Calculated properties

- W₂MoTe₂S₂Se₂, ultrathin sheet: PBEsol (remark: doubtful) reciprocal of the direction-averaged inverse hole effective mass 0.509 m₀
- Janus SnSSe (No. 156), ultrathin sheet, layer count 1: LDA reciprocal of the direction-averaged inverse hole effective mass 0.347 m₀
- NaLiTiMoO₆ (No. 146): revPBE reciprocal of the direction-averaged inverse hole effective mass 2.600 m₀
- 1T-hafnium disulfide, ultrathin sheet, layer count 1: r2SCAN+D3(BJ) reciprocal of the direction-averaged inverse hole effective mass 0.268 m₀
- β-zirconium nitride iodide, ultrathin sheet, layer count 1: optB88-vdW reciprocal of the direction-averaged inverse hole effective mass 0.505 m₀
- Sc₂TaNbO₈ (No. 3): PBEsol (remark: doubtful) reciprocal of the direction-averaged inverse hole effective mass 2.671 m₀
- Mg₂SnZn₉O₁₂ (No. 157): LDA (remark: doubtful) reciprocal of the direction-averaged inverse hole effective mass 2.107 m₀
- Hf2GeSiO8 (I-4): PBEsol (remark: doubtful) reciprocal of the direction-averaged inverse hole effective mass 1.429 m₀
- CdHgZnTe3 (P1): PBEsol (remark: doubtful: the gap is so narrow that the bands may be inverted) reciprocal of the direction-averaged inverse hole effective mass 0.071 m₀
- r-boron nitride, ultrathin sheet, 3-layer slab: LDA reciprocal of the direction-averaged inverse hole effective mass 1.108 m₀
- SrFI (P4/nmm), sheet, 2 layers: PBE+D3(BJ) (remark: doubtful) reciprocal of the direction-averaged inverse hole effective mass 0.689 m₀
- Mg₆AsP₂Br₃ (No. 155): PBE reciprocal of the direction-averaged inverse hole effective mass 0.551 m₀
- Mg₂HgZn₂Te₅ (No. 160): PBE reciprocal of the direction-averaged inverse hole effective mass 0.187 m₀
- Mg₃ZnSn₂O₈ (No. 6): PBE reciprocal of the direction-averaged inverse hole effective mass 3.642 m₀, E_mix (ref. Mg₂SnO₄ and Zn₂SnO₄, both Pbam) 8.490 meV atom⁻¹
- Ga4TeSeS2 (Cm), sheet, 1 layer: LDA reciprocal of the direction-averaged inverse hole effective mass 0.196 m₀
- WMoS₂Te₂ (No. 8): LDA reciprocal of the direction-averaged inverse hole effective mass 1.415 m₀
- ZnSn₃O₄ (No. 107): PBE+D3(BJ) reciprocal of the direction-averaged inverse hole effective mass 1.198 m₀
- ordered Na₀.₅Li₁.₅S₃ (No. 8): PBE reciprocal of the direction-averaged inverse hole effective mass 1.556 m₀
- MgZn₄CdO₆ (No. 156): r²SCAN reciprocal of the direction-averaged inverse hole effective mass 0.709 m₀
- ZrTiSi₂N₄O₂ (No. 1): PBEsol reciprocal of the direction-averaged inverse hole effective mass 1.838 m₀, G_VRH 48.69 GPa, VRH-averaged elastic modulus E 127.5 GPa, frequency of the highest optical mode at Γ in the computed cell 1023 cm⁻¹, isotropic Poisson ratio (VRH) 0.309, longitudinal acoustic velocity (polycrystalline average) 7.330 km s⁻¹
- In₃P₂As (No. 119): PBE+D4 reciprocal of the direction-averaged inverse hole effective mass 0.070 m₀
- Al₄GaB₇N₁₂ (No. 156): PBEsol reciprocal of the direction-averaged inverse hole effective mass 0.692 m₀, G_VRH 168.2 GPa, VRH-averaged elastic modulus E 417.4 GPa, elastic stiffness coefficient c11 496.5 GPa, elastic stiffness coefficient c12 169.1 GPa, elastic stiffness coefficient c13 99.62 GPa
- La₃BiAl₄O₁₂ (No. 229): TPSS (remark: doubtful) reciprocal of the direction-averaged inverse hole effective mass 1.464 m₀
- Li2S3 (Cmc21): PBE reciprocal of the direction-averaged inverse hole effective mass 1.175 m₀
- WMoS₃Se (No. 8), ultrathin sheet, layer count 1: LDA (remark: doubtful) reciprocal of the direction-averaged inverse hole effective mass 0.506 m₀
- W2Mo2SeSTe6 (Pm): LDA reciprocal of the direction-averaged inverse hole effective mass 2.292 m₀
- PbGe₃STe₃ (No. 6): PBE reciprocal of the direction-averaged inverse hole effective mass 0.762 m₀
- Na₆SbPS₈ (No. 81): revPBE reciprocal of the direction-averaged inverse hole effective mass 1.234 m₀
- Cs₂TiBrI₄Cl (No. 8): LDA reciprocal of the direction-averaged inverse hole effective mass 0.516 m₀, E_mix (ref. Cs₂TiBrI₅ and Cs₂TiBrCl₅, both I4mm) 10.21 meV atom⁻¹
- AlCl₃ (aluminium chloride) (No. 12), ultrathin sheet, 3-layer slab: PBE+D3(BJ) reciprocal of the direction-averaged inverse hole effective mass 1.860 m₀
- Be₂Al₃GaO₈ (No. 6): PBEsol reciprocal of the direction-averaged inverse hole effective mass 2.432 m₀
- YLuSe₂F₂ (No. 166): r2SCAN+SOC reciprocal of the direction-averaged inverse hole effective mass 0.432 m₀